We ran r2SCAN+rVV10 with HSE06 band edges on the rhombohedral Sb$_2$Te$_2$Se(0001)/monoclinic Bi$_2$Se$_3$O$_{10}$(100) interface and found that its valence-band offset (Sb$_2$Te$_2$Se minus Bi$_2$Se$_3$O$_{10}$) is 4.37 eV and its conduction-band offset (Sb$_2$Te$_2$Se minus Bi$_2$Se$_3$O$_{10}$) is -0.114 eV. We ran r2SCAN+rVV10 with HSE06 band edges on the hexagonal SrCuAs(10-12)/hexagonal WSe$_2$(0001) interface, fit 2 and found that its valence-band offset (SrCuAs minus WSe$_2$) is 1.25 eV and its conduction-band offset (SrCuAs minus WSe$_2$) is 0.357 eV. When tetragonal BaTiO$_3$(210) with a rhombohedral KYS$_2$(10-14) overlayer is calculated with r2SCAN+rVV10, the interface separation energy is 1.40 J m⁻², the shortest film–substrate distance is 2.26 Å and the potential step due to the interface dipole is -0.0361 eV. When orthorhombic YGe$_3$(010) with an orthorhombic LaRh(010) overlayer is calculated with r2SCAN+rVV10, the interface separation energy is 2.53 J m⁻², the shortest film–substrate distance is 2.47 Å and the CPD is -2.17 eV. We ran r2SCAN+rVV10 with HSE06 band edges on Fm-3m Au(110) on I-42d AgAlSe2(101) (remark: this method failed a lab check: a barrier's change between two metals on one substrate) and found that its electron Schottky barrier is 1.11 eV and its hole Schottky barrier is 1.20 eV. We ran r2SCAN+rVV10 with HSE06 band edges on a film of fcc Al(111) on wurtz-stannite Cu$_2$HgSiS$_4$(010) (remark: this method failed a lab check: a barrier's change between two metals on one substrate) and found that its electron Schottky barrier is 0.194 eV and its hole Schottky barrier is 1.45 eV. When tetragonal CoSn$_2$(110) with a monoclinic Ta$_2$Te$_3$(20-1) overlayer is calculated with r2SCAN+rVV10, the interface separation energy is 0.477 J m⁻², the shortest film–substrate distance is 2.84 Å and the CPD is 0.306 eV. When zircon-type ZrSiO$_4$(100) with a cubic TaC(100) overlayer is calculated with r2SCAN+rVV10, the shortest film–substrate distance is 2.18 Å and the potential step due to the interface dipole is -0.404 eV. We ran r2SCAN+rVV10 on cubic LaPb$_3$(111) with an α2-Ti$_3$Al(0001) overlayer and found that its interface separation energy is 2.30 J m⁻², its shortest film–substrate distance is 2.73 Å and its CPD is 0.378 eV. We ran r2SCAN+rVV10 on Fm-3m Rb2PbCl6(111) on R-3m RbHoSe2(0001) and found that its interface separation energy is 0.591 J m⁻², its shortest film–substrate distance is 3.17 Å and its potential step due to the interface dipole is 4.27 eV. We ran r2SCAN+rVV10 on cubic LaH$_2$(110) with a rhombohedral Ni$_3$S$_2$(01-12) overlayer and found that its interface separation energy is 3.15 J m⁻², its shortest film–substrate distance is 1.53 Å and its CPD is 2.69 eV. When MnCo$_3$Ge$_2$ (space group P-3m1) is calculated with r2SCAN, the calculated bandgap energy is 0.00 eV. We ran r2SCAN+rVV10 on hexagonal MoSe$_2$(0001) with a monoclinic Ag$_2$SiS$_3$(10-1) overlayer and found that its interface separation energy is 0.228 J m⁻², its shortest film–substrate distance is 2.83 Å and its potential step due to the interface dipole is 0.322 eV. When the NbSe$_2$/monolayer MoSe$_2$ junction is calculated with r2SCAN+rVV10 with HSE06 band edges (remark: this method failed a lab check: a barrier's change between two contacts, against spectra), the electron Schottky barrier is 1.64 eV and the hole Schottky barrier is 0.160 eV. We ran r2SCAN+rVV10 on a vertical PbO/PtTe$_2$ heterostructure of monolayers and found that its adhesion energy is 13.0 meV Å⁻², its interlayer spacing is 3.71 Å and its interface dipole barrier is -0.329 eV. We ran r2SCAN+rVV10 with HSE06 band edges on P-3m1 MgBr2(0001) on I-42d CuInS2(101) and found that its valence-band offset (MgBr$_2$ minus CuInS$_2$) is -2.06 eV and its conduction-band offset (MgBr$_2$ minus CuInS$_2$) is 2.21 eV.